r2SCAN+U run on Yb-211 (BaYb2CuO5) finished: occupation n_3d per Cu atom = 9.2, normalized first moment of the occupied Cu 3d projected density of states about the VBM = -3.77 eV, occupation n_2p per O atom = 5.1, normalized first moment of the occupied O 2p projected density of states about the VBM = -2.32 eV
r2SCAN+rVV10 run on La5Ga2Te2 (space group No. 64) finished: net magnetic moment μ = 0.33 μB per atom
r2SCAN run on Sc3Cu2Ga (space group No. 123) finished: avg. Bader charge (Sc) = 1.47 e, avg. Bader charge (Cu) = -1.50 e, avg. Bader charge (Ga) = -1.43 e
r2SCAN run on Ca3UNp2N6 (space group C2/m) finished: first-neighbor distance r(U–N) = 2.31 angstrom, first-neighbor distance r(Np–N) = 2.41 angstrom, first-neighbor distance r(Ca–N) = 2.55 angstrom